[optB88-vdW//rev-vdW-DF2] the reaction Ru(Cp)* + O* → Ru(cyclo[CCHCHCHCH])* + OH* on Ru(10-11) (remark: this method puts whole depositions too far uphill): reaction energy (each species adsorbed separately) = 0.56 eV
[RPBE//rev-vdW-DF2] Ta(CH₃O)₂(NH)* → Ta(CH₃O)(NH)* + CH₃O* on TaN(101̄1) (ε phase, N-term.) (remark: this method puts whole depositions too far uphill): reaction energy (each species adsorbed separately) = 0.05 eV
[ωB97M-V//r²SCAN+rVV10] amorphous TiO₂ with 4.1 OH per 100 Å² of surface, reaction OH* + aniline → NHPh* + H2O, 1.46 nm² supercell (remark: not checked against measurements; one patch of a glass that a learned potential made): reaction energy (from the separated reactants to the adsorbed products) = -0.79 eV, reaction energy (from the separated reactants to the separated products) = 0.05 eV, desorption energy of the gaseous product = 0.84 eV
[RPBE//rev-vdW-DF2] the reaction CCHCH2CCCH2CHC* + O* → CCHCH2CCCHCHC* + OH* on Ir(211) (remark: not checked against measurements): reaction energy (each species adsorbed separately) = -0.49 eV
[r²SCAN+rVV10//rev-vdW-DF2] the reaction ScCp2* + AlH3Cl* → ScHCp2* + AlH2Cl* on Al/Sc-terminated Al3Sc(111) (remark: this method puts whole depositions too far uphill): reaction energy (each species adsorbed separately) = -0.51 eV
[RPBE//rev-vdW-DF2] Al(CH₃)₃F_ad → Al(CH₃)₃_ad + F_ad on Al-terminated γ-TiAl (110) (remark: this method puts whole depositions too far uphill): reaction energy (each species adsorbed separately) = 0.41 eV
[HSE06-D3(BJ)//r²SCAN+rVV10] amorphous InGaZnO4 with 6.9 OH per nm², reaction O-H* + TiCl4 → O-TiCl3* + HCl (first ligand exchange), 1.16 nm² cell (remark: not checked against measurements; one patch of a glass that a learned potential made; other bonds change too): reaction energy (from the separated reactants to the separated products) = -1.53 eV, reaction energy (from the separated reactants to the adsorbed products, before desorption) = -1.58 eV, desorption energy of the gaseous product = 0.05 eV
[rev-vdW-DF2] the reaction Mo(Cp)* → Mo* + (Cp)* on Mo(110) (remark: this method puts whole depositions too far uphill): reaction energy (each species adsorbed separately) = -0.03 eV
[r²SCAN+rVV10//rev-vdW-DF2] hydrogen abstraction from NH₃* by acac*, yielding NH₂* and Hacac*, on Cu(111), Hacac: acetylacetone (enol), acac: acetylacetonate (remark: not checked against measurements): reaction energy (each species adsorbed separately) = 0.64 eV
[RPBE//rev-vdW-DF2] SiC(ads) → C(ads) + Si(ads) on Rh(211) (remark: not checked against measurements): reaction energy (each species adsorbed separately) = -0.94 eV
[r²SCAN+rVV10] α-cristobalite SiO₂(101) surface with a single-silanol density of 4.9 nm⁻², reaction O-Mo(NMe2)3* → O-MoH(NMe2)2* + MeN=CH2 (β-hydride elimination; following O-H* + Mo(NMe2)4 → O-Mo(NMe2)3* + HNMe2; the grafted Mo is bonded to one O of the surface), 1.63 nm² surface cell (remark: not checked against measurements; a structure isn't fully relaxed): reaction energy (to the separated products) = 2.15 eV, desorption energy of the gaseous product = 1.64 eV
[RPBE//r²SCAN+rVV10] 2×1-reconstructed Si(001), otherwise H-terminated, reaction SiH2Cl* → SiH* + HCl(g) (elimination from an adsorbed fragment; the group's Cl leaves with one of its own H atoms) at the two atoms of one dimer (Si-SiH2Cl and Si-H), 2.36 nm² surface cell (remark: not checked against measurements): reaction energy (to the separated products) = 2.53 eV, reaction energy (to the adsorbed products, before desorption) = 2.64 eV, desorption energy of the gaseous product = -0.12 eV
[r²SCAN+rVV10//rev-vdW-DF2] Ta(CO)₄(ads) → Ta(CO)₃(ads) + CO(ads) on Al₃Ta(110) with Al termination (remark: this method puts whole depositions too far uphill): reaction energy (each species adsorbed separately) = 0.28 eV
[HSE06-D3(BJ)//r²SCAN+rVV10] amorphous Si₃N₄ slab bearing 4.3 NH₂ and 4.3 NH per square nanometer of surface, etch step (*N)3SiF + HF(g) → (*N)2SiF2 + *NH (HF breaking the Si-N back bond), central Si with r(Si–F) = 1.61 Å and r(Si–N) = 1.74, 1.74, 1.75 Å before reaction, scissile bond 1.75 Å, A_cell = 1.16 nm² (remark: not checked against measurements; its edge-sharing tetrahedra may be unusually reactive; one patch of a glass that a learned potential made; one site of one small amorphous model; the surface is metastable, as it has a lower form): reaction energy (from the separated reactants to the product) = 0.60 eV
[optB88-vdW//r²SCAN+rVV10] clean TiN(100) surface, reaction MoO2Cl2 → MoO2Cl* + Cl* at a full inhibitor layer of hexafluoroacetylacetone (enol) (bound by Hhfac → C5HO2F6* + ½ H2; 2.8 per nm²), 1.78 nm² supercell (remark: not checked against measurements): reaction energy (from the separated reactants to the adsorbed products) = 0.33 eV
[r²SCAN+rVV10//rev-vdW-DF2] Al(C₂H₅)₂Cl(ads) → Al(C₂H₅)Cl(ads) + C₂H₅(ads) on RuAl(100) with Al termination (remark: this method puts whole depositions too far uphill): reaction energy (each species adsorbed separately) = 0.58 eV
[RPBE//rev-vdW-DF2] dissociation of adsorbed CH₃CHCH into adsorbed CH₃CCH and H on Mo/Si-terminated tetragonal MoSi₂(110) (remark: not checked against measurements): reaction energy (each species adsorbed separately) = -0.24 eV
[rev-vdW-DF2//r²SCAN+rVV10] amorphous Al₂O₃ with 7.2 OH per 100 Å² of surface, reaction O-H* + Mo(NMe2)4 → O-Mo(NMe2)3* + HNMe2 (Mo(NMe2)4 = tetrakis(dimethylamido)molybdenum) at a full inhibitor layer of bis(dimethylamino)dimethylsilane (bound by SiMe2(NMe2)2 + H* → SiC4H12N* + C2H7N; 1.8 per nm²), less one molecule per cell,, 1.11 nm² supercell (remark: not checked against measurements; one patch of a glass that a learned potential made; the slab has a lower form): reaction energy (from the separated reactants to the adsorbed products) = -1.07 eV
[RPBE//rev-vdW-DF2] the reaction CCHCHCHCC* → CHCHCHCC* + C* on Mo/N-terminated β-Mo2N(001) (remark: not checked against measurements): reaction energy (each species adsorbed separately) = -0.43 eV
[RPBE//rev-vdW-DF2] reaction Si2H6* → 2 SiH3* on Si-terminated NiSi2(111) precovered with 3.3 acac per nm², 1.54 nm² cell, acac: acetylacetonate (remark: not checked against measurements): reaction energy (each species adsorbed separately) = 0.25 eV
[optB88-vdW//r²SCAN+rVV10] clean W(110), reaction HfCp2Cl2 → Hf(C5H5)2Cl* + Cl* (HfCp2Cl2 = dichlorobis(cyclopentadienyl)hafnium) at a full inhibitor layer of (dimethylamino)trimethylsilane (bound by SiMe3(NMe2) → SiC5H14N* + ½ H2; 2.0 per nm²), 1.48 nm² supercell (remark: not checked against measurements; a product has no bond to the surface, and might desorb; the inhibitors move aside, over an unknown barrier): reaction energy (from the separated reactants to the adsorbed products) = -0.23 eV
[rev-vdW-DF2] elementary step SiI₂N(C(CH₃)(NCH₃))(CH₃)* → SiI₂* + Me-amd* on NiSi(111) with mixed Ni/Si termination, Me-amd: N,N'-dimethylacetamidinate (remark: not checked against measurements; the surface itself rearranges; a bond is so stretched that an adsorbate may be little more than its pieces): reaction energy (each species adsorbed separately) = -0.39 eV
[r²SCAN+rVV10] Si0.5Ge0.5(100)-(2×1), with one Cl on each dimer atom, etch step (*Ge)(*Si)SiCl2 + Cl(g) → (*Si)SiCl3 + *Ge• (Cl• breaking the Si-Ge back bond, from the Si side; once the site has reacted with 1 Cl2), 1.22 nm² cell (remark: not checked against measurements; includes the strain of a crowded layer; its electronic state is in doubt; one random arrangement of the alloy; without the halogen atom's spin-orbit coupling): reaction energy (from the separated reactants to the product) = -2.42 eV
[rev-vdW-DF2//r²SCAN+rVV10] amorphous HfO₂ with 6.7 OH per 100 Å² of surface, reaction O-H* + MoO2Cl2 → O-MoO2Cl* + HCl at a full inhibitor layer of aniline (bound by aniline + OH* → C6H6N* + H2O; 4.2 per nm²), 1.19 nm² supercell (remark: not checked against measurements; one patch of a glass that a learned potential made): reaction energy (from the separated reactants to the separated products) = 0.25 eV
[optB88-vdW//rev-vdW-DF2] reaction cyclo[CH(SiCl)CHCHCHCH]* → cyclo[CH(Si)CHCHCHCH]* + Cl* on Si-terminated C49-TiSi2(021) (axes a < c < b) (remark: not checked against measurements): reaction energy (each species adsorbed separately) = -0.30 eV
[rev-vdW-DF2] the reaction Ni(EtCp)2* + O* → Ni(cyclo[C(CHCH3)CHCHCHCH])(EtCp)* + OH* on Ni(111) (remark: this method puts whole depositions too far uphill): reaction energy (each species adsorbed separately) = -1.54 eV
[rev-vdW-DF2 on r²SCAN+rVV10 geometries] amorphous SiBCN with 8% H (modelled as Si28B24N54C8H10), reaction Si-N + HF → Si-F + H-N of one molecule with one Si-N bond, at one 1.74 Å bond picked as typical, with the attacked Si bonded to 4 N, and the leaving N to 1 B and 2 Si at angles of 116° and 121° to the bond (remark: the same calculation in r2SCAN+rVV10 missed its lab check on reaction energies; the glass is a bond-switching model; other bonds change too; this glass's gap and easiest reactions may be those of defects; the attacked bond doesn't fully break): reaction energy (from the free gas and the empty glass, negative if favourable) = -0.03 eV
[RPBE//rev-vdW-DF2] dissociation step *CH₃N(CH)CH → *CH₃NCH + *CH on the (110) facet of IrAl terminated by both Al and Ir (remark: not checked against measurements): reaction energy (each species adsorbed separately) = 0.46 eV
[HSE06-D3(BJ)//r²SCAN+rVV10] hydroxylated m-ZrO₂(1̄11) with 4.5 bridging OH/nm², reaction O-[C5H13O2Si]* + MoO2Cl2 → O-MoOCl2(O[C5H13O2Si])* at a full inhibitor layer of trimethoxy(propyl)silane (bound by Si(nPr)(OMe)3 + H* → SiC5H13O2* + CH4O; 2.3 per nm²), 1.33 nm² supercell (remark: not checked against measurements; other bonds change too): reaction energy (from the separated reactants to the adsorbed products) = -0.52 eV
[optB88-vdW//rev-vdW-DF2] hydrogen transfer from adsorbed SiH₃OCH(CH₂N(CH₃)₂)(CH₃) to the Ni-terminated δ-Ni₂Si(100) surface (b < a < c cell) leaving adsorbed SiH₂OCH(CH₂N(CH₃)₂)(CH₃) (remark: not checked against measurements): reaction energy (each species adsorbed separately) = -0.02 eV
[r²SCAN+rVV10] Si₄₂C₁₀O₆₄ model of amorphous silicon oxycarbide containing 9 at.% carbon and no hydrogen, reaction Si-C + H2 → Si-H + H-C of one molecule with one Si-C bond, for a representative 1.89 Å bond between the Si under attack (bound to 3 O, 1 C) and the leaving-group C (bound to 4 Si, at 107°, 114° and 117° to the bond) (remark: this method missed its lab check on reaction energies; the glass is a bond-switching model): reaction energy (from the free gas and the empty glass, negative if favourable) = 1.54 eV
[r²SCAN+rVV10] bare Co(0001), reaction Hf(NMe2)4 → Hf(NMe2)3* + NMe2* (Hf(NMe2)4 = tetrakis(dimethylamido)hafnium) at a full inhibitor layer of ethanol (bound by EtOH → C2H5O* + ½ H2; 5.4 per nm²), less one molecule per cell,, 1.47 nm² cell (remark: not checked against measurements; the reference layer relaxed to a lower form): reaction energy (from the separated reactants to the adsorbed products) = 1.12 eV